DFT results

Formula & Symmetry & Method & Fermi-level DOS projected onto Ca 3d orbitals (per eV per Ca atom) & Fermi-level DOS projected onto As 4s orbitals (per eV per As atom) & Fermi-level DOS projected onto As 4p orbitals (per eV per As atom) & Fermi-level DOS projected onto P 3p orbitals (per eV per P atom) \\
\hline
ordered Ca$_{4}$As$_{2.5}$P$_{0.5}$ & No. 82 & r²SCAN+rVV10 & 0.29 & 0.005 & 1.38 & 0.98 \\